Relaxed structures from a DFT study of a free-standing (001) film of 6 cation layers cut from polar orthorhombic (Pca21) HfO2; polar axis c, 1×2 cell, with 2 × (OH⁻ added on the positive face and H⁺ added on the negative face), doped with 2 La for Hf and 1 O vacancy per 52 Å² cell

They can include metastable forms, forms that only their symmetry keeps from distorting, and reference structures, such as a clean host or a free molecule. Many lattices were held, and may come from another functional. Learned potentials proposed many of the starting structures, and made any amorphous part.

A film (4 H, 22 Hf, 2 La and 49 O atoms), relaxed in r2SCAN+rVV10:
77
Lattice="5.0147 0 0 0 10.4495 0 0 0 30.6" pbc="T T F"
H 1.526 1.955 6.984
O 2.134 1.327 7.401
H 3.426 4.815 7.418
O 2.665 4.194 7.47
O 4.625 6.021 8.053
O 0.527 8.662 8.192
O 0.266 3.254 8.315
Hf 3.49 2.515 8.717
Hf 1.157 0.015 8.796
O 4.333 0.656 8.756
Hf 1.149 4.955 8.761
Hf 3.977 7.709 8.884
O 2.31 6.55 9.745
O 2.726 9.202 9.714
O 2.139 1.409 9.99
O 2.665 3.933 10.013
O 0.374 4.694 10.68
O 4.636 7.252 10.672
O 4.494 2.155 10.83
O 0.489 9.892 10.783
Hf 3.689 0.31 11.066
Hf 1.443 8.08 11.144
Hf 1.29 2.872 11.305
Hf 3.59 5.411 11.264
O 2.796 9.237 12.279
O 2.337 1.409 12.42
O 2.263 6.645 12.398
O 2.697 4.044 12.536
O 4.598 5.93 13.118
O 0.392 8.543 13.102
O 4.593 0.643 13.246
O 0.387 3.319 13.169
Hf 1.441 10.344 13.503
Hf 3.639 7.714 13.717
Hf 3.682 2.459 13.798
Hf 1.311 5.089 13.792
O 2.466 9.128 14.811
O 2.14 1.315 14.937
O 2.342 6.386 14.959
O 2.731 3.868 15.07
O 4.676 2.08 15.593
O 4.361 7.421 15.638
O 0.431 4.677 15.714
La 3.719 0.059 16.303
Hf 1.413 2.76 16.307
Hf 3.661 5.437 16.292
La 1.294 7.938 16.582
O 0.791 10.198 17.211
O 2.799 4.017 17.619
O 2.601 1.483 17.811
O 2.472 6.443 17.779
O 0.376 3.236 18.076
O 4.843 6.169 18.123
O 3.022 9.072 18.124
Hf 1.332 4.973 18.766
Hf 3.753 2.629 19.12
Hf 1.581 10.35 19.064
Hf 3.681 7.531 19.255
O 0.462 8.58 19.481
O 4.99 1.001 19.896
O 2.364 3.792 20.131
O 2.172 6.305 20.218
O 2.546 1.328 20.353
O 4.843 3.921 20.628
O 2.713 9.074 20.684
O 4.55 6.696 21.066
Hf 1.121 7.902 21.399
Hf 3.278 5.074 21.484
Hf 1.311 2.513 21.637
Hf 3.872 0.268 21.658
O 0.184 9.35 22.321
O 4.704 1.828 22.479
O 2.265 3.878 22.688
O 2.248 6.686 22.726
O 2.212 0.808 22.794
H 1.497 0.173 22.975
H 1.994 6.426 23.616
